HLE17 gives FeIr₂ (#11) a density of states N(E) averaged over approximately EF ± 0.4 eV of 0.928 states/eV per atom and a largest on-site spin moment of 3.081 μB.
PBEsol predicts that TiCo₄Pt (#216) has a density of states N(E) averaged over approximately EF ± 0.4 eV of 1.300 states/eV per atom, an electron spin polarization in an energy window around EF of -59.59 % and a largest on-site spin moment of 1.478 μB.